Calculated properties

formula & theory & smallest bond length between C of the adsorbate and Rh of the surface [Å] & maximum C-C bond length within the adsorbate [Å] & length of the C–H bond in the adsorbed state [Å] \\
\hline
CH2CHCHC_ads on rhodium (211) & rev-vdW-DF2 & 1.99 & 1.45 & 1.10 \\